Crystal, Symmetry, Method, Result
Ba₁₁Ta₆S₂₆, P1, r²SCAN+rVV10, electron density of states mass 0.59 m_e; effective density of conduction states at 300 K 1.1e+19 per cm³; distance to the next conduction band 0.45 eV; hole mass 1.3 m_e; hole density of states mass 1.8 m_e; effective density of valence states at 300 K 6e+19 per cm³
Rb₆AlAs₃, P2₁/m, r²SCAN+rVV10, electron density of states mass 0.23 m_e; effective density of conduction states at 300 K 2.8e+18 per cm³; distance to the next conduction band 0.92 eV; hole mass 1.8 m_e; hole density of states mass 1.7 m_e; effective density of valence states at 300 K 5.8e+19 per cm³
Ta12MoO33, C2, r2SCAN, electron density of states mass 0.95 m_e; effective density of conduction states at 300 K 2.3e+19 per cm³; distance to the next conduction band 0.05 eV; hole mass 12 m_e; hole density of states mass 8.2 m_e; effective density of valence states at 300 K 5.9e+20 per cm³
Tl₂CeScSe₄, P2/m, r²SCAN+rVV10, electron density of states mass 1.4 m_e; effective density of conduction states at 300 K 4e+19 per cm³; distance to the next conduction band of its spin 0.03 eV; distance to the conduction bottom of the other spin 0.06 eV; hole mass 44 m_e; hole density of states mass 12 m_e
PbSeCl, C2/m, r²SCAN+rVV10, electron density of states mass 2.2 m_e; effective density of conduction states at 300 K 8.3e+19 per cm³; distance to the next conduction band 0.51 eV; hole mass 0.67 m_e; hole density of states mass 0.76 m_e; effective density of valence states at 300 K 1.6e+19 per cm³
Cs₂TlIrF₆, Fm3̄m, r2SCAN, electron density of states mass 9.6 m_e; effective density of conduction states at 300 K 7.5e+20 per cm³; distance to the next conduction band 0.00 eV; hole mass 33 m_e; hole density of states mass 41 m_e; effective density of valence states at 300 K 6.6e+21 per cm³
MoO₂(TeO₃), Cc, r2SCAN, electron density of states mass 4.3 m_e; effective density of conduction states at 300 K 2.2e+20 per cm³; distance to the next conduction band 0.27 eV; hole mass 1.6 m_e; hole density of states mass 2.2 m_e; effective density of valence states at 300 K 8.4e+19 per cm³
NaBiMgS3, P21/m, r2SCAN, electron density of states mass 0.50 m_e; effective density of conduction states at 300 K 8.8e+18 per cm³; distance to the next conduction band 0.17 eV; hole mass 1.0 m_e; hole density of states mass 2.3 m_e; effective density of valence states at 300 K 8.8e+19 per cm³
NaSrRuO₄, I4mm, r2SCAN, electron density of states mass 1.1 m_e; effective density of conduction states at 300 K 3e+19 per cm³; distance to the next conduction band of its spin 0.61 eV; hole mass 2.6 m_e; hole density of states mass 4.3 m_e; effective density of valence states at 300 K 2.2e+20 per cm³
Mg₆NiCoO₈, P4/mmm, r²SCAN+U, electron density of states mass 19 m_e; effective density of conduction states at 300 K 2.1e+21 per cm³; distance to the next conduction band of its spin 0.01 eV; hole mass 4.7 m_e; hole density of states mass 5.3 m_e; effective density of valence states at 300 K 3.1e+20 per cm³
K6Ti2OS6, P21/c, r²SCAN+rVV10, electron density of states mass 4.2 m_e; effective density of conduction states at 300 K 2.2e+20 per cm³; distance to the next conduction band 0.00 eV; hole density of states mass 15 m_e; effective density of valence states at 300 K 1.4e+21 per cm³; distance to the next valence band 0.00 eV
C₅H₆N₂O₂S, P1̄, r²SCAN+rVV10, electron density of states mass 7.0 m_e; effective density of conduction states at 300 K 4.6e+20 per cm³; distance to the next conduction band 0.11 eV; hole mass 6.1 m_e; hole density of states mass 8.8 m_e; effective density of valence states at 300 K 6.6e+20 per cm³
Cs₂RbPu₃F₁₂, R3̄m, r2SCAN, electron density of states mass 19 m_e; effective density of conduction states at 300 K 2.1e+21 per cm³; distance to the next conduction band of its spin 0.00 eV; distance to the conduction bottom of the other spin 0.62 eV; hole mass 45 m_e; hole density of states mass 18 m_e
KPaTe2Cl, P21/m, r²SCAN+rVV10, electron density of states mass 8.7 m_e; effective density of conduction states at 300 K 6.4e+20 per cm³; distance to the next conduction band of its spin 0.04 eV; hole density of states mass 22 m_e; effective density of valence states at 300 K 2.6e+21 per cm³; distance to the next valence band of its spin 0.05 eV
Na2Mn(SO4)2, C2/c, r²SCAN+U, electron density of states mass 0.56 m_e; effective density of conduction states at 300 K 1.1e+19 per cm³; distance to the next conduction band of its spin 0.36 eV; hole mass 9.4 m_e; hole density of states mass 12 m_e; effective density of valence states at 300 K 1.1e+21 per cm³
Cu₂HgSiTe₃Se, Cm, r²SCAN+rVV10, electron density of states mass 0.16 m_e; effective density of conduction states at 300 K 1.5e+18 per cm³; distance to the next conduction band 1.54 eV; hole mass 0.33 m_e; hole density of states mass 0.56 m_e; effective density of valence states at 300 K 1e+19 per cm³
LiSr₂TaN₃F, Pbca, r2SCAN, electron density of states mass 6.9 m_e; effective density of conduction states at 300 K 4.5e+20 per cm³; distance to the next conduction band 0.00 eV; hole mass 4.8 m_e; hole density of states mass 4.3 m_e; effective density of valence states at 300 K 2.2e+20 per cm³
CaMg₃₀NbO₃₂, P4/mmm, r2SCAN, electron density of states mass 0.37 m_e; effective density of conduction states at 300 K 5.6e+18 per cm³; distance to the next conduction band of its spin 0.60 eV; hole density of states mass 21 m_e; effective density of valence states at 300 K 2.4e+21 per cm³; distance to the next valence band of its spin 0.00 eV
Zn(HSeO3)2, P21/c, r2SCAN, electron density of states mass 2.4 m_e; effective density of conduction states at 300 K 9.3e+19 per cm³; distance to the next conduction band 0.13 eV; hole mass 5.2 m_e; hole density of states mass 7.5 m_e; effective density of valence states at 300 K 5.2e+20 per cm³
KVF6, R-3, r2SCAN, electron density of states mass 33 m_e; effective density of conduction states at 300 K 4.7e+21 per cm³; distance to the next conduction band 0.00 eV; hole mass 9.0 m_e; hole density of states mass 8.7 m_e; effective density of valence states at 300 K 6.5e+20 per cm³
C₁₀H₂₄Ga₂I₆P₂, P1̄, r²SCAN+rVV10, electron density of states mass 2.7 m_e; effective density of conduction states at 300 K 1.1e+20 per cm³; distance to the next conduction band 0.01 eV; hole mass 4.0 m_e; hole density of states mass 6.5 m_e; effective density of valence states at 300 K 4.2e+20 per cm³
YAuSnSe₃, Pnma, r²SCAN+rVV10, electron density of states mass 0.87 m_e; effective density of conduction states at 300 K 2e+19 per cm³; distance to the next conduction band 0.00 eV; hole mass 0.45 m_e; hole density of states mass 0.48 m_e; effective density of valence states at 300 K 8.4e+18 per cm³
Cs₂TlGaF₆, Fm3̄m, r2SCAN, electron density of states mass 4.9 m_e; effective density of conduction states at 300 K 2.7e+20 per cm³; distance to the next conduction band 0.51 eV; hole mass 1.5 m_e; hole density of states mass 3.9 m_e; effective density of valence states at 300 K 1.9e+20 per cm³
Y6IrBr10, P-1, r²SCAN+rVV10, electron density of states mass 5.6 m_e; effective density of conduction states at 300 K 3.3e+20 per cm³; distance to the next conduction band of its spin 0.79 eV; distance to the conduction bottom of the other spin 0.81 eV; hole mass 1.4 m_e; hole density of states mass 1.7 m_e